Computed values

Q: What does DFT-PBEsol give for Ga2S2Te (space group I41md)?
A: The cell volume per atom is 25.4 Å³ per atom.